With harmonic transition-state theory on optB88-vdW//rev-vdW-DF2, we obtain for the reaction Rh(Cp)* → Rh(cyclo[CCHCHCHCH])* + H* on Si-terminated MnP-type RhSi(011) (axes b < a < c) precovered with 15.2 Si per nm² (1.58 nm² cell) (remark: the same calculation in rev-vdW-DF2 missed its lab check on clean surfaces' barriers; the surface itself rearranges) a log10(kf/s⁻¹) at 200 °C of -1.0, a log10(kf/s⁻¹) at 300 °C of 1.3 and a log10(kf/s⁻¹) at 400 °C of 3.0.